First-principles data

ordered In0.4Ga0.6As (Imm2, #44), biaxial ε_∥ = -2.4%, (001) plane by DFT-PBE -> energy relative to the unstrained cell 8.898 meV/atom, mean in-plane stress, positive in tension -2.306 GPa
AuIn4 (Ccce), +2% biaxial strain in the (010) plane by vdW-DF2 (remark: doubtful) -> energy relative to the unstrained cell 2.837 meV/atom
NiCu9 (P-6m2), +2% uniaxial strain along [11-20], other dimensions held by DFT-PBEsol (remark: doubtful) -> energy relative to the unstrained cell 3.501 meV/atom
Ag-Au-Ni-Sn compound AgAuNi4Sn4 (Pm, #6), +1.2% strain applied along the [010] axis by SevenNet-l3i5 (machine-learned potential) -> energy relative to the unstrained cell 0.466 meV/atom, uniaxial stress, positive in tension 0.757 GPa
Zn2SiO4 (I-42d), +3.6% uniaxial strain along [001] by MACE-MPA-0 (machine-learned potential) -> energy relative to the unstrained cell 3.864 meV/atom, uniaxial stress, positive in tension 2.917 GPa
fcc platinum, biaxial ε_∥ = +1.6%, (001) plane by GFN1-xTB (tight binding) -> energy relative to the unstrained cell 0.300 meV/atom, mean in-plane stress, positive in tension 0.118 GPa
scandium indium aluminum nitride ScInAl4N6 (Cm, #8), biaxial ε_∥ = -3%, (001) plane by DFT-PBE -> energy relative to the unstrained cell 25.42 meV/atom, mean in-plane stress, positive in tension -11.69 GPa
rutile titania (P4_2/mnm, #136), biaxial ε_∥ = +1.5%, (100) plane by DFT-PBE -> energy relative to the unstrained cell 4.804 meV/atom, mean in-plane stress, positive in tension 4.822 GPa
CaTi4P6O24 (R-3, #148), +1.5% strain applied along the [0001] axis by DFT-PBEsol -> energy relative to the unstrained cell 0.785 meV/atom, uniaxial stress, positive in tension 1.392 GPa
ordered Mg0.75Zn0.25O (Pm-3m, #221), -1.2% strain applied along the [111] axis by LDA+U -> energy relative to the unstrained cell 1.468 meV/atom, uniaxial stress, positive in tension -3.840 GPa
cadmium diarsenide (I4_122, #98), biaxial ε_∥ = +1%, (001) plane by PBEsol+D3(BJ) -> energy relative to the unstrained cell 0.833 meV/atom, mean in-plane stress, positive in tension 0.622 GPa
ordered Mg0.5Zn0.5O (R-3m, #166), +1% strain applied along the [1-100] axis by rigid-ion Morse (force field) -> energy relative to the unstrained cell 0.770 meV/atom, uniaxial stress, positive in tension 2.647 GPa
3R delafossite YCuO2, +1% strain applied along the [0001] axis by DFT-PBEsol -> energy relative to the unstrained cell 1.012 meV/atom, uniaxial stress, positive in tension 2.197 GPa
ordered In0.4Ga0.4Al0.2As (R3m, #160), under +2.4% shear between [11-20] and [1-100] by DFT-PBEsol -> energy relative to the unstrained cell 1.597 meV/atom, shear stress 0.869 GPa
ordered W0.25Mo0.75S1.5Se0.5 (Cm, #8), biaxial ε_∥ = +4.5%, (100) plane by r²SCAN+D3(BJ) -> energy relative to the unstrained cell 58.85 meV/atom, mean in-plane stress, positive in tension 10.69 GPa
La3Ru8B6 (Fmmm), +3.6% shear strain between [100] and [001] by PET-OMat-S (machine-learned potential) -> energy relative to the unstrained cell 4.325 meV/atom, shear stress 2.685 GPa
Pt-Cu compound PtCu6 (R-3m, #166), (0001) biaxial strain, ε_∥ = -3%, ε_⊥ = 0 by EAM (force field) -> energy relative to the unstrained cell 24.99 meV/atom, mean in-plane stress, positive in tension -12.09 GPa
titanium platinum silicide TiPt3Si4 (Pm, #6), biaxial ε_∥ = -1.5%, (001) plane by PET-MAD-S 1.6 (machine-learned potential) -> energy relative to the unstrained cell 4.850 meV/atom, mean in-plane stress, positive in tension -3.504 GPa
Si5C7 (Cm, #8), biaxial ε_∥ = -0.5%, (010) plane by SevenNet-l3i5 (machine-learned potential) -> energy relative to the unstrained cell 0.378 meV/atom, mean in-plane stress, positive in tension -1.138 GPa
W2MoO9 (Cmmm), -3% biaxial strain in the (010) plane by DFT-PBEsol (remark: doubtful) -> energy relative to the unstrained cell 45.73 meV/atom
ordered W0.75Mo0.25S2 (P-6m2, #187), biaxial ε_∥ = -1.5%, (0001) plane by PET-MAD-S 1.6+D3(BJ) (machine-learned potential) -> energy relative to the unstrained cell 8.239 meV/atom, mean in-plane stress, positive in tension -4.947 GPa
BCT-zinc(II) oxide, +2% strain applied along the [001] axis by DFT-PBE -> energy relative to the unstrained cell 2.079 meV/atom, uniaxial stress, positive in tension 2.423 GPa
hafnium pentatelluride (Cmcm, #63), biaxial ε_∥ = -2%, (010) plane by PBE+D3(BJ) -> energy relative to the unstrained cell 9.275 meV/atom, mean in-plane stress, positive in tension -2.209 GPa
WSiC2 (P3m1, #156), biaxial ε_∥ = -0.5%, (0001) plane by PET-OMat-S (machine-learned potential) -> energy relative to the unstrained cell 0.702 meV/atom, mean in-plane stress, positive in tension -1.949 GPa